Computed values

The recoil ejection of OH from the surface of rearranged form of amorphous InGaZnO4 with OH (kick along the outward normal to the group OH as a whole, which has 1 O-Ga bond to the surface and whose O lies 1.33 Å below the highest atom, 1.16 nm² cell at 0 K) was studied in r2SCAN molecular dynamics (remark: not checked against measurements; a learned potential made the glass), where its kinetic energy left in the outward centre-of-mass motion of OH once free of the surface, estimated for a recoil of 5.413 eV equals 0.21 eV and its kinetic energy left in the outward centre-of-mass motion of OH once free of the surface, estimated for a recoil of 6.722 eV equals 1.68 eV.